Task: estimate the rev-vdW-DF2 result for AsS<sub>2</sub> (P2<sub>1</sub>, No. 4).
Answer: shortest distance from As to another atom 2.265 Å